With r²SCAN, we obtain for ordered Hf0.5Zr0.5Ni2B2 [#65] (shear strain of +2.4% between the [001] and [010] directions) an average distance from each atom to its closest neighbor of 2.070 Å, a distance from boron to the closest atom in its first coordination shell of 1.768 Å and a longest B bond length in the first coordination shell of 1.778 Å. Calculations on ordered Sr0.5Ca0.5RuSi0.5Ge0.5 [#99] with PBEsol+DMFT yield a largest local d moment surviving at long times in the paramagnet of 0.045 Bohr magnetons, a largest unscreened (instantaneous) d-shell local moment of 1.390 Bohr magnetons and a quasiparticle mass enhancement of 1.072. Calculations on TiPdGe [#189] ([11-20] axis strained by +1%, remaining dimensions unchanged) with N12 yield a computed band gap of 0.00 eV. Calculations on Ir6Zn3Al2Ga [#71] (shear strain of +3.6% between the [001] and [010] directions) with r²SCAN yield a lowest optical phonon frequency at Γ (imaginary shown as negative) of 84.17 cm⁻¹. With SG4, we obtain for NbPt2 [#227] a VRH Poisson's ratio of 0.288, a polycrystalline longitudinal sound velocity of 5.222 km s⁻¹, a polycrystalline transverse sound velocity of 2.849 km s⁻¹ and a θ_D from elastic constants of 373.9 K. Calculations on Ruddlesden-Popper Sr3Fe2O6 [#139] with optB86b-vdW (remark: not the ground state) yield a total magnetic moment per atom of 0.76 Bohr magnetons per atom. With GGA-PBEsol, we obtain for ordered SnSi1.5Ge0.5C2 [#160] (pressurized to 4.5 GPa) a lowest optical phonon frequency at Γ (imaginary shown as negative) of 62.41 cm⁻¹. With RS-DDH, we obtain for SrPbS2O8 [#164] a computed lowest direct bandgap of 7.351 eV. Calculations on TaNbPt3 [#63] with PET-OMAD-S (machine-learned potential) yield a bulk modulus B_0 of 223 GPa. With r²SCAN, we obtain for ordered Zn0.25Cd0.75O2 [#148] a mean atomic volume of 11.7 Å^3/atom. Calculations on Ag2ZnGeSe2S2 [#5] with PET-OMAD-S (machine-learned potential) yield a polycrystalline transverse sound velocity of 1.910 km s⁻¹ and a θ_D from elastic constants of 226.9 K. With r²SCAN, we obtain for Ta2CuCS2 [#156] a mean atomic volume of 14.6 Å^3/atom.